Computed values

a free-standing (100) film of 6 cation layers cut from monoclinic (P21/c) Hf0.5Zr0.5O2, Hf and Zr in alternate planes, with 4 H2O taken up on each face per 27 Å² cell by PBEsol on r2SCAN+rVV10 geometries (remark: not checked against measurements; some molecules are loosely bound and turn easily; sensitive to the arrangement of H) → absolute value of the vacuum-level discontinuity across the film 0.09 eV
freestanding (-111)-oriented monoclinic ZrO₂ (P21/c) thin film with a thickness of 5 cation layers, each surface carrying 3 added H₂O per 44 Å² by PBEsol on r2SCAN+rVV10 geometries (remark: not checked against measurements; sensitive to the arrangement of H) → absolute value of the vacuum-level discontinuity across the film 0.00 eV
a free-standing (100) film of 6 cation layers cut from monoclinic (P21/c) HfO2, with 2 HF taken up on each face per 27 Å² cell by r2SCAN+rVV10 (remark: not checked against measurements; sensitive to the arrangement of H) → absolute value of the vacuum-level discontinuity across the film 0.00 eV, shift in bulk-based ionization potential from the bare-slab value (averaged over both surfaces) 0.03 eV